Calculated properties

A Fe interstitial defect in alpha-Al2O3 [R-3c] (-1 charge state, S = 1/2, symmetry close to C1) was studied in r2SCAN on HSE06 geometries (remark: this charge is never the stable one), where its net spin on all the Al atoms equals -0.13 electrons, its net spin on all the Fe atoms equals 1.14 electrons and its net spin on all the O atoms equals 0.00 electrons.